Simulation summary

zinc-blende ZnS (space group F-43m), vacancy of Zn next to a vacancy of Zn, in its lowest form at each charge by r2SCAN (remark: not checked against measurements) → relaxation volume (charge -2, Fermi level at the valence band top) -10.7 Å³, relaxation volume (charge -2, Fermi level at the conduction band bottom) -29.5 Å³, slope of the formation energy with tensile biaxial strain in the (001) plane (charge -2, Fermi level at the valence band top, minimum over orientations) 10 meV/%, slope of the formation energy with tensile biaxial strain in the (001) plane (charge -2, Fermi level at the valence band top, maximum over orientations) 107 meV/%, slope of the formation energy with tensile strain under uniaxial stress along [110] (charge -2, Fermi level at the valence band top, minimum over orientations) 2 meV/%, slope of the formation energy with tensile strain under uniaxial stress along [110] (charge -2, Fermi level at the valence band top, maximum over orientations) 87 meV/%
alpha-quartz SiO2 (space group #154), Ir at the Si position, most favourable atomic arrangement for each defect charge by DD-r2SCAN (remark: not checked against measurements) → relaxation volume (charge -1, Fermi level at the valence band top) 12.9 Å³, relaxation volume (charge -1, Fermi level at the conduction band bottom) -7.8 Å³
4H-SiC, Cu at the Si position, most favourable atomic arrangement for each defect charge by DD-r2SCAN (remark: not checked against measurements) → relaxation volume (charge -2, Fermi level at the valence band top) 4.8 Å³, relaxation volume (charge -2, Fermi level at the conduction band bottom) 3.8 Å³, slope of the formation energy with tensile biaxial strain in the (001) plane (charge -2, Fermi level at the valence band top) -35 meV/%, slope of the formation energy with tensile strain under uniaxial stress along [100] (charge -2, Fermi level at the valence band top, minimum over orientations) -51 meV/%, slope of the formation energy with tensile strain under uniaxial stress along [100] (charge -2, Fermi level at the valence band top, maximum over orientations) 4 meV/%
CoSi (space group #198), native Co interstitial by r2SCAN → relaxation volume (216-site supercell) 18.9 Å³, distance from the defect atom to the nearest Si atom 2.01 Å, Bader charge of the Co defect atom -1.69 e, local magnetic moment of the Co defect atom along the cell's 0.83 μB